Computed values

formula, symmetry, system, functional, remark, result
gaseous AuCl(CNMe), -, name: chloro(methyl isocyanide)gold, ωB97X-D3(BJ), -, Au–Cl distance 2.253 angstrom; r(Au-C) (center to ligand) 1.935 angstrom; C-Au-Cl bond angle 180 deg
OH-terminated amorphous SiO₂ (4.1 OH nm⁻²), -, "band of the torsion of OH bonded to Si (the lower in wavenumber of 2 such; 2 modes per cell) at the reacting site after the step O-SiHCl2* + H2O → O-SiHCl(OH)* + HCl (earlier: SiHCl3 binds at O-H and loses Cl as HCl), in-plane cell area of 1.5 nm²", r2SCAN+rVV10, "such values missed their lab check in r2SCAN+rVV10; one small patch, and a learned potential made the glass; the product may have lower forms; less sure, as it couples to atoms that were held", lower end of the band's harmonic frequency range 575 cm^-1; position of the band's highest-lying mode in the harmonic approximation 594 cm^-1; harmonic vibrational frequency for an electric field normal to the surface 589 cm^-1; ν̃_harm for in-plane polarised light 582 cm^-1
pseudomorphic In₀.₅Al₀.₅As/In₀.₅Ga₀.₅As(001), -, Ga atom (bonded to 4 As at 2.49 Å; 8.1 Å into the In0.5Ga0.5As from the interface) in a stack, PBEsol ΔSCF on HSE06 geometries, atoms' shifts narrowly missed their lab check; one small model of the interface; the alloy is an ordered stand-in, ΔBE(Ga 2p) vs. the In₀.₅Ga₀.₅As interior mean 0.00 eV; initial-state contribution to the Ga 2p core-level shift relative to the mean line inside the In₀.₅Ga₀.₅As 0.00 eV; screening contribution to the Ga 2p binding energy shift relative to the average in the In₀.₅Ga₀.₅As interior 0.00 eV
one Mo atom on a free-standing trigonal-prismatic (1H) MoS₂ monolayer missing two adjacent S atoms from its upper face, -, "adsorption minimum, atom coming from beneath the sheet", r2SCAN+rVV10, this method missed its lab check, atom height above the monolayer mid-plane -2.95 angstrom
"Mo-site Cl at the commensurate tetragonal MoSi₂(110)/TiN(111) heterointerface, N-terminated on the TiN side", -, "1 solute per 0.71 nm², 4:9 surface unit cell match, twist angle 0.1°, TiN strain 0.9% and 0.6%", RPBE, "not checked against measurements; an idealized interface, with no sites tried inside the TiN; the solute relaxes over 1 Å off that site", "segregation energy at the most stable site, relative to a substitutional site in bulk MoSi₂ (negative = favorable segregation) -4.55 eV"
AlN, P63mc, "ordered alloy with Sc on 1 of 2 Al sites, wurtzite structure, neutral AlScN2 cell of symmetry P3m1, Sc fills whole (0001) planes, in tension along [0001], other stresses relaxed", r2SCAN, -, E_strain at tensile strain ε = 15% 150.1 meV per atom; E_strain at tensile strain ε = 17.5% 202.3 meV per atom; E_strain at tensile strain ε = 20% 257.2 meV per atom; E_strain at tensile strain ε = 22.5% 311.8 meV per atom
clean Ru(0001), -, "(cyclopentadienyl)tris(dimethylamido)hafnium adsorbed, A = 1.01 nm² per cell", r2SCAN+rVV10, crowded by its periodic images, "adsorption-induced change in cell dipole moment, positive with the positive end outward 1.12 e Å; adsorption-induced change in work function, ΔW -2.06 eV; vibrational zero-point term in the adsorption energy 0.01 eV; harmonic adsorption entropy at 250 °C and 1 bar -306 J/(mol K)"
"H-covered Si(001)-2×1, with its top two layers of Ge", -, "reaction H* + H* → H2(g) (recombinative desorption; both atoms leave one Ge atom) with both atoms from the first of two neighbouring top atoms that aren't dimerised (GeH-H and GeH-H), A = 2.36 nm² per surface cell", transition-state theory on r2SCAN+rVV10, this method missed its lab check on barriers, log10[k(400 °C)/s⁻¹] 1.7; log10[k(600 °C)/s⁻¹] 4.5; log10[k(800 °C)/s⁻¹] 6.2; log10[k(1000 °C)/s⁻¹] 7.4